DFT results

Q: What does PET-OMat-S (machine-learned potential) give for wurtzite CdSe [P63mc] (+1% biaxial strain in the (10-10) plane)?
A: The energy relative to the unstrained cell is 1.258 meV/atom and the mean in-plane stress, positive in tension is 0.665 GPa.